Simulation summary

With r²SCAN, we obtain for RbAg2TlSe2 (P-3m1) an enthalpy of formation of -0.57 eV per atom. Calculations on cubic W6PtAl (Pm-3, No. 200) with r2SCAN+rVV10 (remark: doubtful: it includes the strain energy of another functional's geometry) yield an enthalpy of formation of -0.05 eV per atom. Calculations on monoclinic ordered Zr0.5Ti1.5Pt2InSb (C2, No. 5) with r²SCAN yield an enthalpy of formation of -0.94 eV per atom. Calculations on CsCl-type InLa (Pm-3m) with optB88-vdW yield an enthalpy of formation of -0.51 eV per atom. With AM05, we obtain for monoclinic V2Re2C3 (C2/m, No. 12) (remark: doubtful: it includes the strain energy of another functional's geometry) an enthalpy of formation of -0.14 eV per atom. Calculations on orthorhombic CeAuOS (Cmme, No. 67) with r²SCAN yield an enthalpy of formation of -2.17 eV per atom. Calculations on tetragonal Hf2FePdP2 (P-4m2, No. 115) with TPSS yield an enthalpy of formation of -0.73 eV per atom. Calculations on trigonal InAl5AsSb5 (P3m1, No. 156) with GGA-PBEsol yield an enthalpy of formation of -0.14 eV per atom. Calculations on trigonal TaIrCuAl5 (P3m1, No. 156) with r²SCAN yield an enthalpy of formation of -0.37 eV per atom. With GGA-PBEsol, we obtain for tetragonal Mn7Pt (P4/mmm, No. 123) (remark: not the ground state; doubtful) an enthalpy of formation of -0.02 eV per atom. With DFT-LDA, we obtain for Sn2HfPbO6 (R3) (remark: doubtful: it includes the strain energy of another functional's geometry) an enthalpy of formation of -1.99 eV per atom. With MS-PBEl, we obtain for Mg3HfTi2Pt6 (Cmmm) (remark: doubtful: it includes the strain energy of another functional's geometry) an enthalpy of formation of -0.97 eV per atom. With TM, we obtain for TiMn2In (P4/mmm) (remark: doubtful: it includes the strain energy of another functional's geometry) an enthalpy of formation of -0.07 eV per atom. Calculations on hexagonal TiIrGa (P63/mmc, No. 194) with r²SCAN yield an enthalpy of formation of -0.78 eV per atom. With MACE-MPA-0 (machine-learned potential), we obtain for trigonal LaIrSbO6 (P312, No. 149) an enthalpy of formation of -1.99 eV per atom. With GGA-PBEsol, we obtain for Nb4Ir3Rh (Pmmm) an enthalpy of formation of -0.51 eV per atom. With PET-OMat-S (machine-learned potential), we obtain for PdNi2B (Cmcm) an enthalpy of formation of -0.22 eV per atom. With DFT-LDA, we obtain for orthorhombic V2MoGe (Ama2, No. 40) (remark: doubtful: it includes the strain energy of another functional's geometry) an enthalpy of formation of -0.38 eV per atom. Calculations on trigonal Ga8N3As4Sb (P3m1, No. 156) with MACE-MPA-0 (machine-learned potential) yield an enthalpy of formation of -0.08 eV per atom. Calculations on orthorhombic Pt3Ag (Pmm2, No. 25) with r²SCAN yield an enthalpy of formation of 0.03 eV per atom. Calculations on orthorhombic CdPbMg2O4 (Pmm2, No. 25) with DFT-LDA (remark: doubtful: it includes the strain energy of another functional's geometry) yield an enthalpy of formation of -1.77 eV per atom. Calculations on Ir2Co5 (R-3m) with GGA-PBEsol yield an enthalpy of formation of 0.10 eV per atom. Calculations on Fe8Mn3Pt2Ni3 (Amm2) with GGA-PBEsol (remark: doubtful) yield an enthalpy of formation of 0.02 eV per atom. With DFT-LDA, we obtain for hexagonal WTa3Se8 (P-6m2, No. 187) (remark: doubtful: it includes the strain energy of another functional's geometry) an enthalpy of formation of -0.76 eV per atom. Calculations on RaCaScNbO6 (F-43m) with r²SCAN yield an enthalpy of formation of -3.33 eV per atom. With LAK, we obtain for orthorhombic ordered Ga0.2Al0.8N (Imm2, No. 44) an enthalpy of formation of -1.41 eV per atom. Calculations on Al2HfVN4 (R3m) with WC (remark: doubtful: it includes the strain energy of another functional's geometry) yield an enthalpy of formation of -1.58 eV per atom. Calculations on PbSe2 (Pbcn) with SCAN+rVV10 yield an enthalpy of formation of -0.26 eV per atom. Calculations on tetragonal ordered Ba0.5Ca0.5SnO3 (P4/mmm, No. 123) with AM05 yield an enthalpy of formation of -2.21 eV per atom. With WC, we obtain for cubic CoNi (Pm-3m, No. 221) (remark: doubtful: it includes the strain energy of another functional's geometry) an enthalpy of formation of 0.16 eV per atom. With r2SCAN-L, we obtain for rhombohedral Au3CuSn3 (R-3, No. 148) (remark: doubtful: it includes the strain energy of another functional's geometry) an enthalpy of formation of 0.02 eV per atom. With BEEF-vdW, we obtain for rhombohedral Mg2ScSbO6 (R3, No. 146) an enthalpy of formation of -2.59 eV per atom.